DFT results

In3Al2PSb4 in C2, -1.5% biaxial strain in the (001) plane by SCAN -> electron band mass 0.06 m_0
Mn2FeAl3 in P4/mmm by PBEsol+DMFT -> maximum dynamically screened moment of a d shell in the paramagnetic state 2.122 μB, largest instantaneous d-shell magnetic moment 2.664 μB
PbHg3S2Se2 in No. 42 by DFT (r2SCAN) (remark: without LO-TO splitting) -> highest Γ-point phonon frequency 253 cm-1
Ni2FeTaO6 in R3 by DFT (r2SCAN) -> formation enthalpy -1.96 eV/atom
Ag3Hg in No. 221 by vdW-DF3-opt2 -> computed Eg 0.00 eV
ZrGeSiN4 in Imma, +1% biaxial strain in the (001) plane by DFT (PBEsol) -> strain energy Es 2.638 meV/atom, average of the two in-plane principal stresses (tension taken as positive) 3.922 GPa
rock salt KBr in No. 225 by GW (G0W0 from r2SCAN) -> computed minimum vertical band gap 7.363 eV; vs expt.: band gap 7.4 eV (rock salt, mostly low-temperature values)
V4S5Se2Te in P3m1 by r2SCAN+D3(BJ) -> formation enthalpy -0.92 eV/atom
LaIBr in No. 11 by TM (remark: doubtful: it includes the strain energy of another functional's geometry) -> formation enthalpy -1.81 eV/atom
In5Ga2As2Sb5 in No. 160 by DFT (PBEsol) -> average DOS within approximately ±0.4 eV of the Fermi level 0.070 states/eV per atom
VCo7 in No. 187 by SCAN+rVV10 (remark: doubtful) -> average DOS within approximately ±0.2 eV of the Fermi level 0.769 states/eV per atom, spin polarization P close to the Fermi level -62.63 %, largest on-site spin moment 1.819 μB
HfTiF6 in No. 225 by PBEsol+SOC -> net magnetization 0.25 μ_B/atom